1. wurtzite AlN, Y(Al)-Zr(Al), charge -1, spin 1, about Cs symmetry, nucleus: Al with 4 N at 1.86 to 1.89 Å, 2.91 Å from the atom with the most spin, mean of 2 alike: HSE (remark: sensitive to the k-mesh) net spin on the atom (in its Voronoi cell) 0.061 electrons, net s spin on the atom (in its PAW sphere) 0.001 electrons, net p spin on the atom (in its PAW sphere) 0.004 electrons, net d spin on the atom (in its PAW sphere) 0.010 electrons
2. rutile O2Sn (space group P42/mnm, No. 136), N(O)-N(O), charge 0, spin 1, about C2h symmetry, nucleus: Sn with 6 O at 2.06 to 2.07 Å, 3.79 Å from the atom with the most spin, mean of 4 alike: r2SCAN on HSE06 geometries net spin on the atom (in its Voronoi cell) 0.000 electrons
3. 4H-SiC (space group P63mc), P on C's site next to Sc on Si's site, 4H polytype, charge +1, spin 1/2, on the quasi-cubic site of C and the quasi-cubic site of Si, about Cs symmetry, nucleus: Sc with 4 C at 2.07 to 2.37 Å and 1 P at 2.43 Å, part of the defect, 2.14 Å from the atom with the most spin: PBEsol on HSE06 geometries net spin on the atom (in its Voronoi cell) 0.083 electrons
4. hexagonal La2O3 (space group P-3m1, No. 164), Al(La)-F(O), charge 0, spin 1/2, on the O site with 6 La at a mean 2.73 Å, about C1 symmetry, nucleus: La with 7 O at 2.33 to 2.74 Å, 6.68 Å from the atom with the most spin: r2SCAN on HSE06 geometries (remark: the cell is far too small for this state) net spin on the atom (in its Voronoi cell) 0.006 electrons
5. diamond cubic Si (space group Fd-3m, No. 227), S(Si)-Te(Si), charge +1, spin 1/2, about Cs symmetry, nucleus: Si with 4 Si at 2.35 to 2.36 Å, 3.85 Å from the atom with the most spin, mean of 2 alike: r2SCAN on HSE06 geometries (remark: probably depends on the cell's size; sensitive to the k-mesh) net spin on the atom (in its Voronoi cell) 0.009 electrons
6. monoclinic HfO2 (space group P21/c, No. 14), Lu(Hf)-Sn(Hf), charge 0, spin 1/2, about C1 symmetry, nucleus: Sn with 6 O at 2.00 to 2.13 Å, part of the defect, 2.68 Å from the atom with the most spin: r2SCAN on HSE06 geometries net spin on the atom (in its Voronoi cell) -0.006 electrons
7. HfSiO4 (space group I41/amd), Fe on Hf's site, charge 0, spin 3, about C1 symmetry, nucleus: O with 1 Si at 1.63 Å, 1 Fe at 1.99 Å and 1 Hf at 2.23 Å, 1.99 Å from the atom with the most spin, mean of 2 alike: r2SCAN on HSE06 geometries (remark: the ground state is unsure) net spin on the atom (in its Voronoi cell) 0.105 electrons
8. alpha-Al2O3, Ge(Al)-Hf(Al), charge +1, spin 1/2, about C3 symmetry, nucleus: Al with 6 O at 1.83 to 2.05 Å, 2.92 Å from the atom with the most spin, mean of 3 alike: r2SCAN on HSE06 geometries (remark: this charge is never the stable one) net spin on the atom (in its Voronoi cell) -0.001 electrons
9. ZB InP, Si(In)-H(i), charge +1, spin 1/2, about C3v symmetry, nucleus: P with 1 Si at 2.27 Å and 3 In at 2.60 to 2.64 Å, 4.43 Å from the atom with the most spin, mean of 3 alike: PBEsol on HSE06 geometries (remark: this charge is never the stable one) net spin on the atom (in its Voronoi cell) 0.040 electrons
10. zinc-blende Si0.5Ge0.5, Ag(Si), an ordered alloy, charge -1, spin 1, about C3v symmetry, nucleus: Ge with 3 Si at 2.36 to 2.39 Å and 1 Ag at 2.50 Å, 2.5 Å from the atom with the most spin, mean of 3 alike: DD-PBE0 on HSE06 geometries (remark: the ground state is unsure) net spin on the atom (in its Voronoi cell) 0.236 electrons
11. HfZrO4 (space group Pc), La on Zr's site next to Si on Hf's site, polar orthorhombic phase, Hf and Zr in alternate (001) planes, charge 0, spin 1/2, about C1 symmetry, nucleus: La with 8 O at 2.31 to 2.72 Å, part of the defect, 4.41 Å from the atom with the most spin: PBEsol on HSE06 geometries (remark: a lower, rearranged state exists) net spin on the atom (in its Voronoi cell) 0.000 electrons
12. 3C-GaP, Zn(Ga)-Zn(Ga), charge -1, spin 1/2, about C2v symmetry, nucleus: P with 4 Ga at 2.36 to 2.38 Å, 7.7 Å from the atom with the most spin, mean of 2 alike: DD-PBE0 on HSE06 geometries (remark: probably depends on the cell's size) net spin on the atom (in its Voronoi cell) 0.026 electrons
13. tetragonal SrTiO3 (space group I4/mcm), Cr on Ti's site, charge 0, spin 1, about C1 symmetry, nucleus: Ti with 6 O at 1.87 to 2.06 Å, 3.86 Å from the atom with the most spin, mean of 2 alike: DD-PBE0 on HSE06 geometries (remark: some of the distortion may be the host's own) net spin on the atom (in its Voronoi cell) 0.005 electrons
14. diamond (C), B(C)-O(C), charge -2, spin 1/2, about C1 symmetry, nucleus: C with 3 C at 1.47 to 1.49 Å, with the most spin: r2SCAN on HSE06 geometries net spin on the atom (in its Voronoi cell) 0.573 electrons